Computed values

Formula & Space group & Theory & Energy spacing of the two uppermost valence bands [eV] \\
\hline
CsSeO2Cl & P21/m & r²SCAN & 0.00 \\
Na$_3$NiCo$_3$O$_8$ & R$\bar{3}$m, rhombohedral & r2SCAN+U & 0.07 \\